| crystal | symmetry | case | theory | remark | result | experimental value |
|---|---|---|---|---|---|---|
| monoclinic Rb2TeS4 | #5 | - | AFQMC on cohesion (with the RPA's size correction) | - | AFQMC cohesive energy 2.92 eV/atom; ratio of the correlation contribution to the total cohesive energy 52 % | - |
| clinopyroxene magnesium metagermanate | - | - | r2SCAN meta-GGA | - | total magnetic moment per atom 0.00 μB per atom | - |
| trigonal Bi2Sr5Te2S6 | #164 | - | r²SCAN+rVV10 | - | crystal density 5.00 g cm⁻³; decomposition energy ΔE_d (compound minus competing phases) 9 meV/atom; E_coh 4.32 eV/atom | - |
| cubic cadmium pyroantimonate | #227 | - | HSE06 hybrid DFT | - | theoretical VBM–CBM gap 2.34 eV | - |
| orthorhombic Rb7O3F | #63 | - | r2SCAN meta-GGA | - | mean atomic volume 26.9 Å3/atom | - |
| cubic BiCa3P | #221 | (100)-oriented surface | r²SCAN+rVV10 | may be polar | surface energy per unit area 0.67 J/m^2 | - |
| orthorhombic Ga6Fe6Ca | #71 | - | r²SCAN+DMFT at 600 K with a fixed double counting, paramagnetic | - | charge gap of the paramagnetic DMFT solution 0.0 eV; largest single-axis instantaneous local moment from dynamical mean-field theory 2.26 Bohr magnetons; DMFT local moment m_loc on long timescales 1.66 Bohr magnetons | - |
| Ag2HgSiTe3Se | Cm | - | r²SCAN+rVV10 | - | mean atomic volume 29.3 Å3/atom | - |
| monoclinic SnLi2S3 | #15 | (011)-oriented surface | r2SCAN meta-GGA | - | surface energy per unit area 0.47 J/m^2 | - |
| monoclinic Bi2Se3O10 | #15 | - | HSE06 hybrid DFT | - | theoretical VBM–CBM gap 4.98 eV | - |
| Cu2MgSnTe4 | I-42m | - | r²SCAN+rVV10 | - | Debye velocity v_D 2.08 km/s; highest acoustic velocity v_max over all propagation directions 3.95 km/s; minimum sound velocity over all directions 1.43 km/s; Z_ac (polycrystalline) 20.4 MRayl; κ_min (Cahill, 300 K) 0.42 W/m-K | - |
| tetragonal ordered Mg0.5Cd0.5Te | #115 | (100)-oriented surface | r2SCAN meta-GGA | - | surface energy per unit area 0.33 J/m^2 | - |
| orthorhombic Al7Fe5Ho | #44 | - | r2SCAN meta-GGA | - | mean atomic volume 14.4 Å3/atom | - |
| tetragonal Ga2Ta3 | #127 | (310)-oriented surface | r2SCAN meta-GGA | - | work function 4.34 eV | - |
| spinel Y2MgS4 | Fd-3m | - | r2SCAN meta-GGA | - | shear modulus G 27 GPa; tensile modulus 71 GPa | - |
| rhombohedral La2CCl | #166 | - | r²SCAN+rVV10 | - | total magnetic moment per atom 0.00 μB per atom | - |
| monoclinic IrMnLiH6 | #8 | - | r2SCAN meta-GGA | - | theoretical VBM–CBM gap 2.73 eV | - |
| Zr2RhAu3 | P4mm | - | r2SCAN meta-GGA | - | crystal density 13.37 g cm⁻³; decomposition energy ΔE_d (compound minus competing phases) -15 meV/atom; E_coh 5.23 eV/atom; total density of states (TDOS) at E_F 0.52 per eV per atom | - |
| monoclinic AlMgCaNaSi4O12 | #5 | - | r2SCAN meta-GGA | - | mean atomic volume 10.5 Å3/atom | - |
| orthorhombic MnPbBaS4 | #43 | - | r²SCAN+rVV10 | - | bulk modulus K 36 GPa | - |
| rutile-type manganese(II) fluoride | - | - | r²SCAN+U | - | theoretical direct band gap 3.69 eV | band gap = 9.0 eV (rutile) |
| eta-Co3W3N | - | - | r2SCAN meta-GGA | - | heat of formation -0.06 eV/atom | - |
| trigonal AlGeO3 | #162 | - | HSE06 hybrid DFT | - | theoretical direct band gap 5.04 eV | - |
| tetragonal SnGe2O6 | #136 | - | r2SCAN meta-GGA | - | mean atomic volume 10.2 Å3/atom | - |
| monoclinic NbPbF6 | #12 | - | r2SCAN meta-GGA | - | mean atomic volume 19.8 Å3/atom | - |
| tetragonal Ni3ErSi | #107 | - | r2SCAN meta-GGA | - | shear modulus G 64 GPa; tensile modulus 168 GPa | - |
| BaCa2As2 | P-3m1 | - | r²SCAN+rVV10 | - | mean atomic volume 32.5 Å3/atom | - |
| orthorhombic Sn4AuCs3 | #59 | - | r2SCAN meta-GGA | - | bulk modulus K 15 GPa | - |
| monoclinic ordered LiTe0.5S1.5 | #14 | - | diffusion Monte Carlo on cohesion (with LDA's fixed nodes) | - | DMC cohesive energy 3.14 eV/atom | - |
| antifluorite distrontium silicide | - | - | r2SCAN meta-GGA | - | total magnetic moment per atom 0.00 μB per atom | - |
| tetragonal ordered HgSn0.5Si0.5P2 | #82 | - | HSE06 hybrid DFT | - | theoretical VBM–CBM gap 1.17 eV | - |
| tetragonal ordered CaW0.5Mo0.5O4 | #82 | - | r2SCAN meta-GGA | - | shear modulus G 40 GPa; tensile modulus 103 GPa | - |